Simulation summary

Al5Cu2NiRu6 in P4mm, Fe substitutional on Ru (site 3 of 6), doped with 16.7% iron by r2SCAN meta-GGA → largest spin moment on one atom 2.374 μB
O5Ti2V in C2/c by vdW-DF-cx (remark: doubtful: the moment doesn't fit the electron count, so bands are partly filled on this k-mesh) → largest spin moment on one atom 2.090 μB
MgO3V in Cmcm by HSE06 hybrid DFT → largest spin moment on one atom 0.713 μB
Pt2Se6Ta in P-3m1, vanadium substitutional on Ta, 1 of 4 replaced by HSE06+D3(BJ) → largest spin moment on one atom 2.466 μB
chalcopyrite-type CuN2P, Mo substitutional on P, doped with 25% molybdenum by PBEsol+U+SOC (remark: doubtful: differences from other cells or methods may come from unequal k-meshes, smearings or other settings) → largest spin moment on one atom 0.713 μB
Cs2F5MoO in I4mm by DFT-LDA → largest spin moment on one atom 0.789 μB
tribarium silicate in I4/mcm, Bi substitutional on Ba (10-fold site), 1 of 12 replaced by r2SCAN meta-GGA (remark: doubtful: differences from other cells or methods may come from unequal k-meshes, smearings or other settings) → largest spin moment on one atom 0.141 μB
EuHg3, (0001) film, about 8 Å thick, with Cd for the outermost Eu by HSE06 hybrid DFT → largest spin moment on one atom 7.124 μB
MnGe4Se5 in I4, (100) surface, 8.7 Å film by GGA-PBEsol → largest spin moment on one atom 4.099 μB
Sn2TaTe8V in P2/m by HSE06+D3(BJ) → largest spin moment on one atom 1.880 μB
tavorite-type FeHO5S in C2/c by rMS-RPBEl (remark: not the ground state) → largest spin moment on one atom 4.202 μB [experimental value: FeHO5S (Pnma): ordered moment = 4.55 μB (for Fe, 4.2 K, neutron powder diffraction)]
MoS10Ta4 in R3m, vanadium substitutional on Ta (site 4 of 4), doped with 8.33% vanadium by r²SCAN+D3(BJ) → largest spin moment on one atom 1.531 μB
BrCl5Cs2Os (1 0 0) surface in I4mm, 10.9 Å thick film by HSE06 hybrid DFT → largest spin moment on one atom 1.425 μB
CmO in Fm-3m by LDA+U+SOC (remark: not the ground state) → largest spin moment on one atom 6.313 μB, largest orbital moment on one atom, in size 0.131 μB
copper(II) hexafluorozirconate in C2/m by HSE06 hybrid DFT (remark: doubtful) → largest spin moment on one atom 0.874 μB
UCoO4 in Imma by LDA+U → largest spin moment on one atom 2.386 μB
Cl6Cs2NaU in Fm-3m by OFR2 → largest spin moment on one atom 2.856 μB
copper(II) metasilicate in Pmma, Sc substitutional on Cu, doped with 25% scandium by r²SCAN+D3(BJ) (remark: not the ground state) → largest spin moment on one atom 0.668 μB
NaNiO2 in P21/c, (110) surface, 11.7 Å film by HSE06 hybrid DFT → largest spin moment on one atom 1.587 μB
AsGa6P3Sb2 in P3m1, neutral missing Ga atom (site 4 of 6), 36 atoms per supercell by GGA-PBEsol → largest spin moment on one atom 0.099 μB
O5TaV in Pnma, Ge substitutional on O (site 3 of 4), 1 of 20 replaced by LDA+U (remark: doubtful: differences from other cells or methods may come from unequal k-meshes, smearings or other settings) → largest spin moment on one atom 1.815 μB
CdSe4Y2 in I41/amd, P substitutional on Se, 1 of 16 replaced by HISS → largest spin moment on one atom 0.460 μB
perovskite LaNiO3 (11-20) surface in R-3c, 8.1 Å thick film by HSE06 hybrid DFT → largest spin moment on one atom 1.086 μB
CrNa2O4Sc in P2/m by EV93 → largest spin moment on one atom 2.831 μB
Cl2MnN2 in C2/m by MS0 (remark: not the ground state) → largest spin moment on one atom 4.559 μB
orthorhombic barium metasilicate, Cr substitutional on Si, 1 of 8 replaced by r2SCAN meta-GGA (remark: doubtful: two programs disagree under PBEsol) → largest spin moment on one atom 1.577 μB
F8Ni2SrZn (0 1 0) surface in Cmmm, 10.5 Å thick film by HSE06 hybrid DFT → largest spin moment on one atom 1.803 μB
CoFe6Si in P4/mmm by GGA-PBEsol → largest spin moment on one atom 2.431 μB
PuBr3 in Cmcm, sheet, 1 layer by rVV10 → largest spin moment on one atom 4.808 μB
Co3Ni2Pd (11-20) surface in P3m1, 6.3 Å thick film by HSE06 hybrid DFT → largest spin moment on one atom 2.329 μB
BaCrO4Sr (0 1 0) surface in P21/m, 14.4 Å thick film by HISS → largest spin moment on one atom 1.636 μB
Ni5O8 in C2/m by r²SCAN+rVV10 (remark: not the ground state) → largest spin moment on one atom 1.571 μB